With HISS, we obtain for Cd on Ga's site next to Zn on Ga's site in wurtzite GaN (space group P63mc) (net spin 1 μB at charge -1 and 0 μB at charge -2, in a metastable form at charge -2) (remark: the pair isn't bound at some charges) a ΔQ (-1/-2) of 1.64 amu^½ Å and a largest atomic displacement between the -1 and -2 charge states of 0.09 Å.

Calculations on the silicon-magnesium pair (SiC–MgSi) in 4H-carborundum (on the quasi-cubic site of C and the quasi-cubic site of Si, net spin 0 μB at charge 0 and 1 μB at charge -1) with HSE06 yield a ΔQ (0/-1) of 1.18 amu^½ Å and a largest atomic displacement between the 0 and -1 charge states of 0.15 Å.

Calculations on substitutional carbon on the aluminum site (CAl) in aluminium nitride (total spin moment of 1 μB in the -2 charge state and 0 μB in the -3 charge state, with a metastable structure in the -3 charge state) with HSE06 (remark: it has rearranged away from the named sites; one charge is never the lowest (negative U)) yield a ΔQ (-2/-3) of 6.63 amu^½ Å and a largest atomic displacement between the -2 and -3 charge states of 1.37 Å.

With HSE06, we obtain for C on Si's site near the interface of SiO2 on 4H-SiC(11-20) (2.1 Å into the amorphous SiO2 from interface 2, at a site bonded to 4 O) (remark: one site in one model; not converged with the cell's size; this method missed its lab check; includes rebonding) a ΔQ (+2/+1) of 4.8 amu^½ Å.

With HSE06, we obtain for the oxygen-aluminum pair (Oᵢ–Al_Si) in elemental silicon (spin-polarized, total moment 1 μB at charge state 0 and 0 μB at charge state -1) (remark: one charge is never the lowest (negative U)) a ΔQ (0/-1) of 1.74 amu^½ Å and a largest atomic displacement between the 0 and -1 charge states of 0.23 Å.

Calculations on substitutional indium on the aluminum site (InAl) in corundum (aluminum(III) oxide) (spin-polarized, total moment 1 μB at charge state +1 and 0 μB at charge state 0) with DD-r2SCAN yield a ΔQ (+1/0) of 1.79 amu^½ Å and a largest atomic displacement between the +1 and 0 charge states of 0.15 Å.

Calculations on interstitial C next to interstitial H in C (space group Fd-3m) (net spin 1 μB at charge 0 and 0 μB at charge -1) with r²SCAN yield a ΔQ (0/-1) of 0.24 amu^½ Å and a largest atomic displacement between the 0 and -1 charge states of 0.02 Å.

Calculations on the nitrogen interstitial (Nᵢ) in gallium monoarsenide (spin-polarized, total moment 1 μB at charge state 0 and 0 μB at charge state -1) with HSE06 yield a ΔQ (0/-1) of 5.63 amu^½ Å and a largest atomic displacement between the 0 and -1 charge states of 0.56 Å.